Computed values

clean W(110) surface, (benzene)(1,3-cyclohexadiene)ruthenium adsorbed, 1.13 nm² cell | transition-state theory on rev-vdW-DF2//r²SCAN+rVV10 (remark: this method missed its lab check on desorption; crowded by its periodic images; the adsorbed molecule has a nearly broken bond) | Arrhenius activation energy of molecular desorption (250 °C): 4.78 eV | log10 of the rate constant of molecular desorption in s⁻¹ (150 °C): -37.0 | log10 of the rate constant of molecular desorption in s⁻¹ (250 °C): -26.1 | log10 of the rate constant of molecular desorption in s⁻¹ (350 °C): -18.8 | log10 of the rate constant of molecular desorption in s⁻¹ (450 °C): -13.5
hydroxylated m-ZrO2(-111) surface (4.5 bridging OH/nm²), HfCl4 adsorbed, 1.33 nm² cell | transition-state theory on r²SCAN+rVV10 (remark: not checked against measurements; includes a rearrangement of the surface) | Arrhenius activation energy of molecular desorption (250 °C): 3.37 eV | log10 of the prefactor of molecular desorption in s⁻¹ (250 °C): 17.4 | log10 of the rate constant of molecular desorption in s⁻¹ (150 °C): -22.8 | log10 of the rate constant of molecular desorption in s⁻¹ (250 °C): -15.1 | log10 of the rate constant of molecular desorption in s⁻¹ (350 °C): -9.9 | log10 of the rate constant of molecular desorption in s⁻¹ (450 °C): -6.2
amorphous Al2O3 with 7.2 OH per nm², MoO2Br2 adsorbed on a full inhibitor layer of (dimethylamino)trimethylsilane (bound by SiMe3(NMe2) + H* → SiC3H9* + C2H7N; 2.7 per nm²), less one molecule per cell,, 1.11 nm² cell | transition-state theory on ωB97M-V//r²SCAN+rVV10 (remark: not checked against measurements; one patch of a glass that a learned potential made; the slab has a lower form; with estimated vibrations) | Arrhenius activation energy of molecular desorption (400 °C): 1.43 eV | log10 of the rate constant of molecular desorption in s⁻¹ (250 °C): 3.6 | log10 of the rate constant of molecular desorption in s⁻¹ (400 °C): 6.7 | log10 of the rate constant of molecular desorption in s⁻¹ (550 °C): 8.6
methylated amorphous SiO2 (a model of SiOCH), with 2.8 Si-CH3 and 1.4 OH per nm², MoO2Br2 adsorbed, 1.45 nm² cell | transition-state theory on r²SCAN+rVV10 (remark: not checked against measurements; one patch of a glass that a learned potential made; the slab may have a lower form) | Arrhenius activation energy of molecular desorption (250 °C): 0.59 eV | log10 of the prefactor of molecular desorption in s⁻¹ (250 °C): 17.5 | log10 of the rate constant of molecular desorption in s⁻¹ (150 °C): 10.4 | log10 of the rate constant of molecular desorption in s⁻¹ (250 °C): 11.8 | log10 of the rate constant of molecular desorption in s⁻¹ (350 °C): 12.7
amorphous Si3N4 with 4.3 NH2 and 4.3 NH per nm², tetrakis(dimethylamido)hafnium adsorbed on a full inhibitor layer of benzotriazole (bound by benzotriazole + NH2* → C6H4N3* + NH3; 3.4 per nm²), less one molecule per cell,, 1.16 nm² cell | transition-state theory on HSE06-D3(BJ)//r²SCAN+rVV10 (remark: not checked against measurements; one patch of a glass that a learned potential made; the slab has a lower form; with estimated vibrations) | Arrhenius activation energy of molecular desorption (250 °C): 0.98 eV | log10 of the rate constant of molecular desorption in s⁻¹ (150 °C): 7.4 | log10 of the rate constant of molecular desorption in s⁻¹ (250 °C): 9.6 | log10 of the rate constant of molecular desorption in s⁻¹ (350 °C): 11.1
pristine TiN(100), (benzene)(1,3-cyclohexadiene)ruthenium adsorbed on a full inhibitor layer of bis(dimethylamino)dimethylsilane (bound by SiMe2(NMe2)2 → SiC4H12N* + C2H6N*; 1.1 per nm²), less one molecule per cell,, 1.78 nm² cell | transition-state theory on rev-vdW-DF2//r²SCAN+rVV10 (remark: not checked against measurements; with estimated vibrations) | Arrhenius activation energy of molecular desorption (250 °C): 0.68 eV | log10 of the rate constant of molecular desorption in s⁻¹ (150 °C): 9.8 | log10 of the rate constant of molecular desorption in s⁻¹ (250 °C): 11.4 | log10 of the rate constant of molecular desorption in s⁻¹ (350 °C): 12.4
clean Mo(110) surface, Mo(C6H6)2 adsorbed on a full inhibitor layer of acetic acid (bound by AcOH → C2H3O* + O* + ½ H2; 3.9 per nm²), 1.54 nm² cell | transition-state theory on r²SCAN+rVV10 (remark: not checked against measurements; a structure isn't fully relaxed; with estimated vibrations) | Arrhenius activation energy of molecular desorption (250 °C): 1.09 eV | log10 of the prefactor of molecular desorption in s⁻¹ (250 °C): 16.4 | log10 of the rate constant of molecular desorption in s⁻¹ (150 °C): 3.4 | log10 of the rate constant of molecular desorption in s⁻¹ (250 °C): 5.9 | log10 of the rate constant of molecular desorption in s⁻¹ (350 °C): 7.6
Co native oxide surface model: wurtzite CoO(0001), 5.7 OH/nm², all bridging, bis(ethylcyclopentadienyl)ruthenium adsorbed, 1.40 nm² cell | transition-state theory on HSE06-D3(BJ)//r²SCAN+rVV10 (remark: not checked against measurements) | Arrhenius activation energy of molecular desorption (250 °C): 0.90 eV | log10 of the rate constant of molecular desorption in s⁻¹ (150 °C): 6.7 | log10 of the rate constant of molecular desorption in s⁻¹ (250 °C): 8.8 | log10 of the rate constant of molecular desorption in s⁻¹ (350 °C): 10.2 | log10 of the rate constant of molecular desorption in s⁻¹ (450 °C): 11.1
a-Si2N2O with NH2, OH and NH surface densities of 1.7, 3.4 and 3.4 nm⁻², tricarbonyl(trimethylenemethane)ruthenium adsorbed on a full inhibitor layer of (dimethylamino)trimethylsilane (bound by SiMe3(NMe2) + H* → SiC3H9* + C2H7N; 2.5 per nm²), less one molecule per cell,, 1.18 nm² cell | transition-state theory on HSE06-D3(BJ)//r²SCAN+rVV10 (remark: not checked against measurements; one patch of a glass that a learned potential made; the slab has a lower form; with estimated vibrations) | Arrhenius activation energy of molecular desorption (250 °C): 0.53 eV | log10 of the rate constant of molecular desorption in s⁻¹ (150 °C): 11.3 | log10 of the rate constant of molecular desorption in s⁻¹ (250 °C): 12.5
bare WC(0001), ending in W, MoCl5 adsorbed on a full inhibitor layer of aniline (bound by aniline → C6H6N* + ½ H2; 3.4 per nm²), less one molecule per cell,, 0.88 nm² cell | transition-state theory on optB88-vdW//r²SCAN+rVV10 (remark: not checked against measurements; with estimated vibrations) | Arrhenius activation energy of molecular desorption (400 °C): 3.45 eV | log10 of the rate constant of molecular desorption in s⁻¹ (250 °C): -14.3 | log10 of the rate constant of molecular desorption in s⁻¹ (400 °C): -6.8 | log10 of the rate constant of molecular desorption in s⁻¹ (550 °C): -2.1
bare Ru(0001), bis(ethylcyclopentadienyl)ruthenium adsorbed on a full inhibitor layer of ethanethiol (bound by EtSH → C2H5S* + ½ H2; 6.3 per nm²), 1.57 nm² cell | transition-state theory on optB88-vdW//r²SCAN+rVV10 (remark: not checked against measurements; with estimated vibrations) | Arrhenius activation energy of molecular desorption (250 °C): 0.75 eV | log10 of the rate constant of molecular desorption in s⁻¹ (150 °C): 9.2 | log10 of the rate constant of molecular desorption in s⁻¹ (250 °C): 11.0 | log10 of the rate constant of molecular desorption in s⁻¹ (350 °C): 12.1
OH-covered Cu2O(100) (5.6 bridging OH per nm²), a model for native Cu oxide, tetrakis(ethylmethylamido)hafnium adsorbed, 1.43 nm² cell | transition-state theory on rev-vdW-DF2//r²SCAN+rVV10 (remark: not checked against measurements) | Arrhenius activation energy of molecular desorption (250 °C): 1.04 eV | log10 of the rate constant of molecular desorption in s⁻¹ (150 °C): 9.3 | log10 of the rate constant of molecular desorption in s⁻¹ (250 °C): 11.7